Within DFT (r2SCAN), Ga3PAsSb (space group Imm2) is found to have a ρ of 5.085 g/cm³, a mean nearest-neighbor separation of 2.462 Å, an a of 4.068 Å, a cell length b of 4.069 Å, a lattice constant c of 17.23 Å and an average distance from Ga to its 4 nearest neighbors of 2.492 Å.
PbGePAs (space group Cm) was studied in DFT (PBEsol), where its formation energy per atom equals 0.10 eV per atom.
Within GLLB-SC, CuAu-ordered Ga2PAs is found to have a harmonic mean of the directional hole effective masses of 0.182 m_0.
SnPbCSi (space group Pmm2) (1 + 1 superlattice) was studied in DFT (PBEsol), where its mean density of states in a window of roughly ±0.4 eV centred on E_F equals 0.247 states/eV per atom.